{"compound": "ordered Sn₀.₅Ge₀.₅Te", "space_group": "Cm", "method": "DFT (LDA)", "mean atomic volume [A^3/atom]": 28}
{"compound": "Mg₂ZnO₃", "space_group": "C2/m", "system": "(001) biaxial strain, ε = +0.75%", "method": "DFT-PBE", "cell length a [angstrom]": 13.27, "unit-cell edge length b [angstrom]": 3.053, "unit-cell parameter c [angstrom]": 6.026, "ρ [g/cm^3]": 4.530, "average nearest-neighbor distance [angstrom]": 2.134, "shortest center-to-vertex distance in the O coordination polyhedron [angstrom]": 2.117}
{"compound": "MoSSe", "space_group": "P63mc", "system": "+2.4% biaxial strain in the (0001) plane", "method": "MACE-MPA-0+D3(BJ) (machine-learned potential)", "mean atomic volume [A^3/atom]": 20}
{"compound": "Mg₃CuO₄", "space_group": "Pm3̄m", "system": "(001) biaxial strain, ε = +1%", "method": "DFT-r2SCAN", "ρ [g/cm^3]": 4.461, "average nearest-neighbor distance [angstrom]": 2.081, "shortest center-to-vertex distance in the Cu coordination polyhedron [angstrom]": 2.081, "distance from Cu to its farthest first-shell neighbor [angstrom]": 2.117, "strain along the (001) plane normal [%]": -0.729}